Computed values

* hexagonal vanadium disilicide (VSi2) (P6222, no. 180), point defect S_{i}, lowest-energy site, S coordinated by 4 Si and 4 V: r2SCAN meta-GGA (remark: rough, from a coarse k-mesh) relaxation volume 18.2 Å3
* an As vacancy near the interface of HfO2 on Ga-terminated GaAs(001), 4.7 Å into the GaAs from interface 1, the upper cation-terminated (001) face of GaAs against HfO2, at a site bonded to 4 Ga: HSE06 hybrid DFT (remark: one site in one model; this method missed its lab check) isotropic hyperfine coupling constant A_iso of the 69Ga nucleus with the most spin density, charge state +2 675.6 MHz
* bare TiN(100), N atom (in C4H13N2Si; bonded to 2 C and Si, and to Ti of the surface) of the adsorbed product of the step SiH(NMe2)3 → SiH(NMe2)2* + NMe2*, coverage 0.86 per nm²: PBEsol ΔSCF on r²SCAN+rVV10 geometries (remark: not checked against measurements; the program warned about the relaxation's electronic state; the product may have lower forms; the hole is probably overscreened in this small cell) N 1s CLS (ref.: N bonded to 2 C and Si in SiH(NMe2)3 gas, WF of adsorbate-free surface added) -1.67 eV
* amorphous SiO2 surface carrying 4.1 × 10¹⁴ OH/cm², band of the antisymmetric Si-Cl stretch of Cl bonded to Si (one mode per cell) at the reacting site after the step O-H* + Si(nPr)Cl3 → O-Si(nPr)Cl2* + HCl, simulation cell of 1.5 nm²: DFT (PBEsol) (remark: not checked against measurements; one small patch, and a learned potential made the glass; the product may have lower forms) out-of-plane IR intensity per cell 42 km/mol
* hydroxylated monoclinic HfO2(001) (bridging OH density 7.6 nm⁻²), band of the O-H stretch of OH bonded to two Hf (the higher in wavenumber of 2 such; one mode per cell) at the reacting site after the step O-H* + O-MoO2Cl* → (O)2MoO2* + HCl (earlier: MoO2Cl2 binds at O-H and loses Cl as HCl), simulation cell of 1.1 nm²: r²SCAN+rVV10 (remark: such values missed their lab check in r2SCAN+rVV10; the product may have lower forms) harmonic vibrational frequency 3843 cm^-1, anharmonic frequency (Morse estimate) 3657 cm^-1, harmonic wavenumber after deuteration (H → D) 2797 cm^-1
* thermal ALD of Cu on Cu(111) from [Cu(Me-amd)]2, then O3, doses: 10 Pa for 2 s then 100 Pa for 10 s, with 5 s purges, Me-amd: N,N'-dimethylacetamidinate: a mean-field microkinetic model on rev-vdW-DF2 (worse than guessing on published processes) (remark: this model missed its lab check; the growth of metal is probably false, as such processes give oxides; the precursor already loosens a ligand as it lands; the model has no sink for the precursor's carbon, so any that stays limits growth; saturation is unsure, as dense layers rebuild the surface; unlimited, CVD-like growth from an endless supply of gas, with solid C favoured) net growth per cycle (GPC) of Cu at 400 °C 240000 atoms/nm²
* 4H-carborundum, nearest-neighbor B_{C}–P_{Si} pair, polytype 4H, total charge Q = 0, local symmetry C_3v: r2SCAN meta-GGA mean P–C distance (defect P to 3 C neighbours) 1.837 angstrom, d(B–P) at the defect 1.848 angstrom, total spin moment m_spin 0 μB
* a-InGaO (In:Ga = 2:1), Ga atom (neighbours O at 1.83, 1.83 and 1.84 Å; H at 1.57 Å; nearest metal In at 3.21 Å; 1.58 Å from the defect) at interstitial H (charge -1; as H on metal; nearest metals Ga at 1.6 Å, In at 2.1 Å, In at 2.6 Å, In at 3.2 Å and In at 3.5 Å): r²SCAN ΔSCF (remark: not checked against measurements; a learned potential made the glass; usually not the lowest form at this charge; without the cell's charged background, about 0.2 eV higher per unit of positive charge) Ga 2p chemical shift in binding energy, referenced to the average of all Ga sites in the defect-free film -0.42 eV